DFT results

At the DFT-r2SCAN level, the C_Al–Ga_Al complex in alpha-aluminum oxide (in its lowest form at each charge) (remark: not checked against measurements) shows a relaxation volume of the defect with charge +1, electron chemical potential at the VBM of 5.0 Å^3, a relaxation volume ΔV_rel of the +1 charge state, Fermi energy at the conduction band edge of 13.0 Å^3, a ∂E^f/∂ε_biax, (001) plane, tensile ε > 0, q = +1, E_F = VBM of 60 meV/%, a strain derivative of the defect formation energy for uniaxial stress along [100] (tensile strain positive), charge state +1, E_F at the VBM, minimum over defect orientations of 17 meV/% and a max ∂E_form/∂ε for [100] uniaxial stress, tension positive, maximum taken over orientations, charge state q = +1, ε_F = VBM of 25 meV/%.
According to r2SCAN+rVV10, the reaction B-O + CH3OH → B-OCH3 + H-O of one molecule with one B-O bond in Si28B6P4O75 glass (a borophosphosilicate with Si, B and P in the atomic proportions 14:3:2) (at one 1.35 Å bond picked for a low product, with the attacked B bonded to 3 O, and the leaving O to 1 B and 1 Si at an angle of 155° to the bond) (remark: this method missed its lab check on reaction energies; the glass is a bond-switching model; other bonds change too) has a reaction energy ΔE referenced to the isolated molecule and the bare glass, negative if favorable of -0.95 eV.
At the HSE06 on r2SCAN geometries level, an O atom (bonded to 2 In and 2 Zn; 2.93 Å from the defect) at an O vacancy (charge 0; the missing O was bonded to 2 In and 1 Zn; nearest metals In at 1.8 Å, Zn at 2.0 Å, In at 2.1 Å, In at 3.5 Å and Ga at 3.5 Å) in a-In–Ga–Zn–O with cation ratio In:Ga:Zn = 4:2:3 (remark: such values missed their lab check; a learned potential made the glass) shows a NQCC C_Q for ¹⁷O of -1.44 MHz.
According to RPBE on r2SCAN+rVV10 geometries, an MFM capacitor at V = 0 (film: Pca21 Hf0.5Zr0.5O2 (001), both electrodes: RuO2 (100) with O termination) (8 cation planes thick, ordered alloy, rutile RuO2 strained to fit the film, abrupt single-domain model, polarization counted from cubic fluorite, with 1/2 N added for each outermost cation at its top interface) (remark: not checked against measurements; an energy is sensitive to spin) has an excess energy of the P↑ state over the P↓ state of -0.41 J m⁻².
At the r2SCAN ΔSCF on r2SCAN+rVV10 geometries level, a C atom (bonded to H and 2 C) of intact adsorbed hexafluoroacetylacetone (enol) on amorphous Si2N2O surface with NH2, OH and NH densities of 1.7, 3.4 and 3.4 nm⁻², respectively (coverage 0.85 per nm²) (remark: its lab check passed, but had no case like this; one small patch, and a learned potential made the glass; the surface is metastable, as it has a lower form; at best metastable, as a reacted form is lower) shows an E_B(C 1s) (adsorbate-free surface E_vac = 0, calibrated to one experimental line) of 289.66 eV.
According to r2SCAN with HSE06 band edges, a Ca_Zr center in ordered Hf0.5Zr0.5O2 (P21) (an ordered alloy, with the pure elements as reservoirs) (remark: not checked against measurements) has a midgap formation energy of 3.03 eV and a most stable charge state with the Fermi level at midgap of -2 e.
According to PBEsol ΔSCF on r2SCAN+rVV10 geometries, a surface O atom (bonded to 2 Zn, and to B of the adsorbate; 1.5 Å below the adsorbate-free surface's top heavy atom) beside reacted BCl3 (split into BCl2 (on O) and Cl (on Zn)) on fluorinated wurtzite ZnO(10-10) slab, 11.9 F per nm² (coverage 0.75 per nm²) (remark: its lab check passed, but had no case like this; the surface is metastable, as it has a lower form; other products may be lower) has an E_B(O 1s) (adsorbate-free surface E_vac = 0, calibrated to one experimental line) of 538.68 eV and a ΔBE(O 1s) vs. the substrate peak of 1.49 eV.
According to rev-vdW-DF2, the reaction TiCpCl3* → TiCl3* + (Cp)* on Si-terminated C54-TiSi2(111) precovered with 17.6 Ti per nm² (1.36 nm² cell) (remark: this method missed its lab check on clean surfaces' barriers; DFT didn't follow the whole path; it binds differently on the clean surface) has a change in apparent activation energy relative to the clean surface, both measured from the gas phase of -4.20 eV.
At the optB86b-vdW level, a bilayer of GaSe-type GaInS2 (S-In-Ga-S from the bottom) on SnSe2 midway between AbC AbbA and AbC BccB stacking (sites lettered from the bottom, anions in capitals, strained to a common lattice) (remark: not checked against measurements; sensitive to the choice of valence shells) shows an energy relative to AbC AbbA stacking of 18.90 meV per unit cell and a van der Waals gap (distance between facing atomic planes) of 3.141 Å.
According to r2SCAN+rVV10, a free-standing α-PbO2-type (Pbcn) TiO2(001) slab with 6 cation layers (indexed on a 4.5 × 5.5 × 4.9 Å cell, 2×1 cell, with 5 H2O taken up on each face per 50 Å² cell) (remark: not checked against measurements; these methods wrongly put other TiO2 phases below rutile) has an excess energy over bulk rutile (space group P42/mnm) and isolated H2O at 0 K of -152.5 meV per cation and a ΔE_bulk of the parent crystal vs. rutile (P42/mnm) of -26.6 meV per cation.
According to DFT-r2SCAN, Si (Fd-3m) with V on 3.12% of the Si sites (1.5×10²¹ cm⁻³) (periodic array of neutral dopants, at the undoped r2SCAN lattice, no spin-orbit coupling) (remark: not checked against measurements; its carriers are neither clearly free nor bound) has a host-core-aligned shift of the conduction band minimum (CBM) with doping of 0.116 eV, a CBM spectral weight of 61 %, a V character at the bottom of the conduction band of 19 % and a spin splitting at the bottom of the conduction band (E_minority − E_majority) of -0.055 eV.
At the r2SCAN+rVV10 level, a rock-salt SrO supercell with 2 of its 16 Sr atoms replaced by Ba (one quasi-random cell, stress-free, space group Fmmm) (remark: not checked against measurements) shows an ECN of Sr of 6, a maximum strontium offset with respect to its site in the ideal structure of 0.04 Å and a maximum oxygen offset with respect to its site in the ideal structure of 0.12 Å.
According to DD-RSH-CAM, a Mg_B center in Al7BN8 (Cm) (an ordered alloy) (remark: this method missed its lab check) has an E(0/+) - E_VBM of 0.24 eV and an E_CBM - E(0/+) of 5.65 eV.
According to LAK on r2SCAN geometries, a Ga atom (bonded to 5 O; 3.58 Å from the defect) at an O vacancy with one H 2.9 Å away (charge -1; as H on metal; the missing O was bonded to 3 Ga; the metals nearest to the vacant site are Ga at 1.3 Å, Ga at 1.6 Å, Ga at 2.6 Å, Ga at 3.5 Å and Ga at 3.5 Å) in amorphous Ga2O3 (remark: such values missed their lab check; a learned potential made the glass; metals trap two of the electrons) has a quadrupole interaction constant C_Q of the ⁷¹Ga nucleus of -11.3 MHz.
According to DFT-r2SCAN, an O atom (bonded to 1 In and 2 Zn; 3.77 Å from the defect) at two interstitial H from a split H2 (charge 0; as one H on metal and a hydroxyl; the metals nearest to either H are Zn at 1.7 Å, In at 2.1 Å, Zn at 2.5 Å, Zn at 2.5 Å and In at 2.7 Å) in amorphous InGaZnO4 generated with a cooling rate of 270 K/ps (remark: such values missed their lab check; a learned potential made the glass) has a NQCC C_Q for ¹⁷O of -3.09 MHz and an asymmetry parameter of the nuclear quadrupole interaction of 0.89.
At the r2SCAN with semicore states level, a Zn atom (bonded to 4 O at 1.88 to 2.27 Å) in amorphous Ga-Zn oxide (Ga:Zn = 1:5) (defect-free, quenched sample 5) (remark: such values missed their lab check; a learned potential made the glass) shows a zinc-67 quadrupolar coupling C_Q of 26.7 MHz.
According to ωB97M-V/SMD//B3LYP-D4, the intermediate in the aqueous oxidation of the Si-H bond of Si(SiH3)3-H (a cluster model of silicon) by HO2⁻ (no further explicit waters, etchant at 1 mol/L, multistep oxidation; at this point: adduct) has a WBI of the Si–H bond to the leaving group of 0.87, an IAO net charge q(Si) of the central atom of 0.39 e, a charge of the departing H atom in the intrinsic atomic orbital basis of -0.17 e and a WBI of the newly formed Si–O bond of 0.40.
According to rev-vdW-DF2, the reaction Al(CH3CH(CH2)CH3)2(N(CH3)2)* → Al(CH3CH(CH2)CH3)(N(CH3)2)* + CH3CH(CH2)CH3* on Al-terminated D023-ZrAl3(110) (remark: this method missed its lab check; no saddle was found on the path) has a ΔE_max of the proposed path vs. adsorbed reactant of 0.12 eV and a maximum energy along the proposed reaction path, relative to the gas-phase reactant of -1.92 eV.
According to DFT (LDA), polar orthorhombic (Pca21) Hf0.5Zr0.5O2 with C on 1.56% of the anion sites and compensating vacancies on 1.56% of the O sites (stress-free, one quasi-random Hf16Zr16CO62 cell, uniform polarization reversal with oxygen crossing the cation planes, through Pbcm) (remark: the same calculation in r2SCAN+rVV10 missed its lab check; real films switch at far lower fields) has an ideal coercive field from the steepest point of the switching energy profile, forward of 17.8 MV/cm and an intrinsic coercive field from max. dE/dP along the path, backward switching of 18.5 MV/cm.
According to ωB97M-V//ωB97X-D3(BJ), the reactant complex of the gas-phase ligand exchange Sc(N(CH3)2)3 + SiH2Cl2 → Sc(N(CH3)2)2Cl + SiH2ClN(CH3)2 (singlet) (remark: not checked against measurements) has an enthalpy change from the free reactants at 298 K of -74.1 kJ mol⁻¹.
According to r2SCAN molecular dynamics, one impact of a neutral 25 eV Cl atom on bare Ru(0001) surface (incident along the normal, on a line that passes 0.77 Å from Ru at the top and 1.30 Å from Ru 2.0 Å below the top, slab at 0 K, depths below the host's highest atom, negative above it) (remark: one trajectory, not a mean) has a rise in potential energy 32.3 fs into the simulation of 5.45 eV, a rise in potential energy 40.8 fs into the simulation of 5.00 eV, a rise in potential energy 48.3 fs into the simulation of 3.61 eV, a rise in potential energy 55.7 fs into the simulation of 3.57 eV, a rise in potential energy 63.2 fs into the simulation of 5.36 eV and a rise in potential energy 70.9 fs into the simulation of 7.25 eV.
At the HSE06 ΔSCF on r2SCAN geometries level, the Sn_Ga–Vac_As complex in zincblende gallium(III) arsenide (F-43m) (charge 0, atom: Sn with 3 As at 2.68 to 2.72 Å, part of the defect) (remark: such values missed their lab check, which had only other elements; one k-point can split like atoms by about 0.3 eV) shows a Sn 3d binding energy minus that of tin substituting for gallium in charge state +1 of -1.09 eV.
According to rev-vdW-DF2, the elementary step CH3OH* → CH2OH* + H* on Cl-covered Mo(110) with 8.9 preadsorbed Cl atoms per nm² (1.12 nm² cell) (remark: not checked against measurements; the layer rearranges into a higher form than its reference, and a lower one may exist) has a ΔE_rxn (species adsorbed separately) of 1.00 eV.
At the DFT-HSE06 level, interstitial H near the HfO2/GaAs(001) interface, the GaAs being Ga-terminated (5.4 Å into the GaAs from interface 2, the lower cation-terminated (001) face of GaAs against HfO2, bonded to 1 As + 1 Ga at charge +1, bonded to 1 Ga at charge -1) (remark: one site in one model; its depth differs with its charge; this method missed its lab check; includes rebonding) shows a configuration-coordinate difference ΔQ between the +1 and -1 charge states of 10.3 amu^½ Å.